DFT results

formula  case  theory  remark  result
amorphous ternary oxide containing indium and gallium in a mole ratio of 3 to 1  In atom (with a share of the trapped electrons; neighbours O at 2.13, 2.21, 2.27 and 2.27 Å; nearest metal In at 2.72 Å; 5.64 Å from the defect) at interstitial H (charge -1; as a hydroxyl; nearest metals In at 2.6 Å, In at 2.6 Å, In at 2.6 Å, In at 2.8 Å and In at 3.1 Å)  DFT (r2SCAN)  such values missed their lab check, which had only other elements; a learned potential made the glass; it may ionize in a larger cell; metals trap two of the electrons, and in HSE06 such forms are almost never as stable as charge +1; includes a lasting rearrangement of the glass  C_Q(¹¹⁵In) -274 MHz; EFG tensor asymmetry 0.25
amorphous InGaZnO4 of low density (5.24 g/cm³)  In atom (bonded to 6 O at 2.11 to 2.37 Å), defect-free, quenched sample 1  HSE06 on r2SCAN geometries  such values missed their lab check, which had only other elements; a learned potential made the glass  C_Q(¹¹⁵In) -152 MHz
amorphous phase of In-Ga-Zn-O with 3:1:1 cation stoichiometry  In atom (bonded to 5 O; 2.83 Å from the defect) at interstitial H (charge -1; as a hydroxyl; nearest metals In at 2.5 Å, Zn at 2.7 Å, In at 2.7 Å, In at 2.8 Å and Zn at 3.1 Å)  LAK on r2SCAN geometries  such values missed their lab check, which had only other elements; a learned potential made the glass; it may ionize in a larger cell; metals trap two of the electrons, and in HSE06 such forms are almost never as stable as charge +1  C_Q(¹¹⁵In) -258 MHz
amorphous ternary oxide containing indium and zinc in a mole ratio of 5 to 1  In atom (bonded to 6 O; 3.72 Å from the defect) at interstitial H (charge -1; as H on metal; nearest metals Zn at 1.6 Å, In at 1.9 Å, In at 2.9 Å, Zn at 3.1 Å and In at 3.5 Å)  HSE06 on r2SCAN geometries  such values missed their lab check, which had only other elements; a learned potential made the glass; usually not the lowest form at this charge  C_Q(¹¹⁵In) 265 MHz
amorphous In2O3  In atom (bonded to 6 O; to 5 O without the defect; 3.31 Å from the defect) at an O vacancy holding one H (charge +1; as H on metal; the missing O was bonded to 3 In; nearest metals In at 1.6 Å, In at 2.2 Å, In at 2.4 Å, In at 3.1 Å and In at 3.8 Å)  HSE06 on r2SCAN geometries  such values missed their lab check, which had only other elements; a learned potential made the glass; includes a lasting rearrangement of the glass  C_Q(¹¹⁵In) 158 MHz
amorphous phase of In-Ga-Zn-O with 5:1:3 cation stoichiometry  In atom (neighbours O at 2.17, 2.19, 2.23, 2.25 and 2.35 Å; H at 1.82 Å; nearest metal Zn at 3.08 Å; 1.82 Å from the defect) at an O vacancy holding two H (charge 0; as two H on metals; the missing O was bonded to 2 In and 1 Zn; nearest metals In at 2.1 Å, In at 2.1 Å, Zn at 2.2 Å, In at 3.2 Å and Zn at 3.2 Å)  HSE06 on r2SCAN geometries  such values missed their lab check, which had only other elements; a learned potential made the glass  C_Q(¹¹⁵In) -267 MHz; EFG tensor asymmetry 0.73
amorphous phase of In-Ga-Zn-O with 2:2:1 cation stoichiometry  In atom (with a share of the trapped electrons; neighbours O at 2.11, 2.13 and 2.18 Å; nearest metal In at 2.87 Å; 6.32 Å from the defect) at interstitial H (charge -1; as a hydroxyl; nearest metals Ga at 2.6 Å, In at 2.6 Å, Ga at 2.6 Å, In at 2.7 Å and Ga at 3.1 Å)  DFT (r2SCAN)  such values missed their lab check, which had only other elements; a learned potential made the glass; it may ionize in a larger cell; metals trap two of the electrons, and in HSE06 such forms are almost never as stable as charge +1  C_Q(¹¹⁵In) -284 MHz; EFG tensor asymmetry 0.12
amorphous ternary oxide containing indium and zinc in a mole ratio of 1 to 3  In atom (bonded to 5 O; to 6 O without the defect; 2.10 Å from the defect) at an O vacancy (charge +2; the missing O was bonded to 2 In and 2 Zn; nearest metals In at 2.1 Å, Zn at 2.6 Å, Zn at 2.6 Å, In at 2.7 Å and Zn at 3.2 Å)  LAK on r2SCAN geometries  such values missed their lab check, which had only other elements; a learned potential made the glass; includes a lasting rearrangement of the glass  C_Q(¹¹⁵In) -270 MHz
amorphous In-Ga oxide (In:Ga = 1:1)  In atom (bonded to 5 O at 2.06 to 2.22 Å), defect-free, quenched sample 1  DFT (r2SCAN)  such values missed their lab check, which had only other elements; a learned potential made the glass  C_Q(¹¹⁵In) 82 MHz; EFG tensor asymmetry 0.51
amorphous phase of In-Ga-Zn-O with 1:1:2 cation stoichiometry  In atom (bonded to 5 O at 2.09 to 2.16 Å), sample 2, generated by quenching, no defect introduced  DFT (r2SCAN)  such values missed their lab check, which had only other elements; a learned potential made the glass  C_Q(¹¹⁵In) -179 MHz; EFG tensor asymmetry 0.62
amorphous In-Ga-Zn oxide (In:Ga:Zn = 2:1:1)  In atom (bonded to 5 O; 3.78 Å from the defect) at an O vacancy holding one H (charge +1; as H on metal; the missing O was bonded to 1 In, 1 Ga and 1 Zn; nearest metals Ga at 1.8 Å, In at 2.3 Å, Zn at 2.6 Å, Ga at 3.3 Å and Zn at 3.5 Å)  HSE06 on r2SCAN geometries  such values missed their lab check, which had only other elements; a learned potential made the glass  C_Q(¹¹⁵In) 195 MHz
amorphous ternary oxide containing indium and zinc in a mole ratio of 1 to 2  In atom (bonded to 5 O; 3.93 Å from the defect) at an O vacancy holding one H (charge +1; as H on metal; the missing O was bonded to 1 In and 3 Zn; nearest metals Zn at 1.6 Å, Zn at 2.3 Å, In at 2.3 Å, Zn at 2.9 Å and Zn at 3.6 Å)  DFT (r2SCAN)  such values missed their lab check, which had only other elements; a learned potential made the glass; includes a lasting rearrangement of the glass  C_Q(¹¹⁵In) -151 MHz; EFG tensor asymmetry 0.61